Computed values

Compound & Space group & Theory & Magnetization M [μ_B/atom] & lab value \\
\hline
CuAu2Br6 & P21/c & r²SCAN+rVV10 & 0.0 & - \\
K3Zn2MnF9 & P4/mmm & r²SCAN+U & 0.0 & - \\
Cr$_{11}$NiS$_{16}$ & P-1 & r2SCAN & 0.8 & - \\
BiNiSbO6 & P42nm & r²SCAN+U & 0.0 & - \\
RhRu$_{3}$V$_{4}$ & P4/mmm & r2SCAN & 0.0 & - \\
Eu$_{2}$LuS$_{3}$ & P-3m1 & r2SCAN & 0.0 & - \\
Gd$_{3}$O$_{10}$Os$_{2}$ & P-1 & r2SCAN & 0.0 & - \\
CrSi$_{2}$Y & Cmcm & r2SCAN & 0.0 & - \\
FePd$_{3}$ & I4/mmm & r2SCAN & 1.0 & FePd3 (Cu3Au type, Pm-3m): saturation moment per atom = 1 μB (approximate value) \\
Ba$_{2}$KNpO$_{5}$ & Immm & r²SCAN+U & 0.0 & - \\
Ir$_{2}$NiO$_{9}$Sr$_{3}$ & P-3m1 & r²SCAN+U & 0.4 & - \\
Am$_{2}$O$_{7}$ScTa & Imma & r2SCAN & 1.1 & - \\
AlAuCr$_{4}$S$_{8}$ & F-43m & r2SCAN & 0.0 & - \\
C$_{2}$MgSc$_{4}$Te & P-6m2 & r2SCAN & 0.0 & - \\
Br$_{6}$In$_{2}$NpTl & R3 & r²SCAN+U & 0.4 & - \\
Cl$_{6}$GdK$_{2}$Li & Fm-3m & r²SCAN+rVV10 & 0.7 & - \\
InLaMnTe$_{3}$ & Pnma & r²SCAN+rVV10 & 0.0 & - \\
CoFe$_{2}$NNi & P4/mmm & r2SCAN & 1.6 & - \\
Cl$_{10}$EuSr$_{4}$ & I4/mmm & r²SCAN+rVV10 & 0.5 & - \\
CoLa$_{3}$Sr & Cmmm & r2SCAN & 0.0 & - \\
La$_{4}$PdSi$_{3}$ & Pmm2 & r2SCAN & 0.0 & - \\
Co$_{3}$NiY$_{4}$ & Pmm2 & r2SCAN & 0.0 & - \\
CuLa$_{5}$Mg$_{4}$ & P4/mmm & r2SCAN & 0.0 & - \\
LaO$_{6}$Ta$_{2}$ & C2/m & r2SCAN & 0.0 & - \\
PbCr4Se8 & R-3m & r²SCAN+rVV10 & 0.8 & - \\
Cl$_{6}$KPuSn & P4$_{2}$nm & r²SCAN+U & 0.6 & - \\
BrMnY & P-3m1 & r²SCAN+rVV10 & 0.0 & - \\
BFeNb & Pmma & r2SCAN & 0.0 & - \\
Zr5CoBi3 & P63/mcm & r2SCAN & 0.0 & - \\
Rb3PbF6 & P21/c & r2SCAN & 0.0 & - \\
Au$_{2}$Ti$_{3}$V$_{3}$ & Pmm2 & r2SCAN & 0.1 & - \\
Cd$_{2}$CrGa$_{3}$O$_{8}$ & R-3m & r²SCAN+U & 0.0 & - \\